DD-PBE0 on HSE06 geometries predicts that the nitrogen-nitrogen pair (N$_\text{i}$–N$_\text{i}$) in hexagonal gallium nitride (charge +1, spin 1/2, about C1 symmetry, nucleus: N with 2 N at 1.34 to 1.40 Å and 1 Ga at 1.87 Å, part of the defect and with the most spin, mean of 2 alike) has an a$_{iso}$(¹⁴N) of 21.8 MHz, a nitrogen-14 anisotropic hyperfine parameter (A∥ − a)/2 of 22.6 MHz, a ¹⁴N nuclear quadrupole coupling constant of 4.28 MHz and a spin-up minus spin-down electron count in the atom's Voronoi cell of 0.371 electrons. DD-PBE0 on HSE06 geometries predicts that the oxygen-vacancy pair (O$_\text{N}$–V$_\text{N}$) in disilicon dinitride oxide in Cmc2$_1$ (charge -1, spin 1/2, about C1 symmetry, nucleus: N with 3 Si at 1.69 to 1.88 Å, 1.88 Å from the atom with the most spin) has an a$_{iso}$(¹⁴N) of 62.5 MHz, a nitrogen-14 anisotropic hyperfine parameter (A∥ − a)/2 of 2.65 MHz, a ¹⁴N nuclear quadrupole coupling constant of -2.10 MHz and a spin-up minus spin-down electron count in the atom's Voronoi cell of 0.075 electrons. r2SCAN on HSE06 geometries gives the boron-vacancy pair (B$_\text{Si}$–V$_\text{N}$) in beta-silicon nitride (charge +1, spin 1/2, on the N site with 3 Si at a mean 1.73 Å, about Cs symmetry, nucleus: N with 3 Si at 1.70 to 1.76 Å, 1.7 Å from the atom with the most spin) (remark: this charge is never the stable one; in a test radical the isotropic part was over 25% off the all-electron value) an a$_{iso}$(¹⁴N) of 13.8 MHz and a nitrogen-14 anisotropic hyperfine parameter (A∥ − a)/2 of 1.86 MHz. HSE06 gives an aluminum-on-nitrogen antisite (Al$_\text{N}$) in wurtzite aluminum nitride in P6$_3$mc (charge +3, spin 1/2, about C1 symmetry, nucleus: N with 4 Al at 1.81 to 1.89 Å, 3.07 Å from the atom with the most spin) (remark: this charge is never the stable one) an a$_{iso}$(¹⁴N) of 16.3 MHz, a nitrogen-14 anisotropic hyperfine parameter (A∥ − a)/2 of 3.14 MHz, a ¹⁴N nuclear quadrupole coupling constant of 0.52 MHz, a η$_{EFG}$ of 0.58, a spin-up minus spin-down electron count in the atom's Voronoi cell of 0.065 electrons and a s-orbital spin population in the atom's PAW sphere of 0.006 electrons. PBEsol on HSE06 geometries gives a vacancy of B in BN in F-43m (charge 0, spin 3/2, about Td symmetry, nucleus: N with 3 B at 1.52 Å, with the most spin, mean of 4 alike) an a$_{iso}$(¹⁴N) of 12.9 MHz, a nitrogen-14 anisotropic hyperfine parameter (A∥ − a)/2 of 9.24 MHz, a ¹⁴N nuclear quadrupole coupling constant of 1.52 MHz and a spin-up minus spin-down electron count in the atom's Voronoi cell of 0.537 electrons. r2SCAN on HSE06 geometries predicts that the nitrogen interstitial (N$_\text{i}$) in cubic indium oxide (charge +1, spin 1, about C1 symmetry, nucleus: N with 1 O at 1.25 Å and 3 In at 2.25 to 2.42 Å, part of the defect and with the most spin) (remark: in a test radical the isotropic part was over 25% off the all-electron value) has an a$_{iso}$(¹⁴N) of 31.8 MHz and a nitrogen-14 anisotropic hyperfine parameter (A∥ − a)/2 of -16.1 MHz. HSE06 predicts that a substitutional nitrogen impurity at the oxygen site (N$_\text{O}$) in alpha-quartz silica in P3$_2$21 (charge +1, spin 1, about C1 symmetry, nucleus: N with 2 Si at 1.80 to 1.81 Å, part of the defect and with the most spin) (remark: HSE06, which gave the structure, may spread the hole too far) has an a$_{iso}$(¹⁴N) of 27.0 MHz, a nitrogen-14 anisotropic hyperfine parameter (A∥ − a)/2 of -21.9 MHz, a ¹⁴N nuclear quadrupole coupling constant of -4.53 MHz, a η$_{EFG}$ of 0.03, a spin-up minus spin-down electron count in the atom's Voronoi cell of 1.762 electrons and a s-orbital spin population in the atom's PAW sphere of 0.042 electrons. HSE06 predicts that C on O's site next to N on O's site in monoclinic HfO2 in P21/c (charge +2, spin 1/2, on the O site with 3 Hf at a mean 2.08 Å and the O site with 3 Hf at a mean 2.08 Å, about C1 symmetry, nucleus: N with 1 C at 1.24 Å and 3 Hf at 2.25 to 2.63 Å, part of the defect, 1.24 Å from the atom with the most spin) has an a$_{iso}$(¹⁴N) of 0.54 MHz, a nitrogen-14 anisotropic hyperfine parameter (A∥ − a)/2 of 10.9 MHz, a ¹⁴N nuclear quadrupole coupling constant of 2.17 MHz, a η$_{EFG}$ of 0.68, a spin-up minus spin-down electron count in the atom's Voronoi cell of 0.217 electrons and a s-orbital spin population in the atom's PAW sphere of 0.002 electrons.